DFT results

1. CsInNbCl₆ (space group C2/c): r2SCAN+rVV10 electron effective mass at 4° from the normal to the bc plane 2.5 m0, electron effective mass at 4° from the c axis 12 m0, b-axis electron effective mass 25 m0
2. SrBr₂·2H₂O (space group C2/m): r2SCAN+rVV10 electron effective mass at 26° from [101] 0.37 m0, b-axis electron effective mass 0.40 m0, electron effective mass at 6° from [101̄] 0.45 m0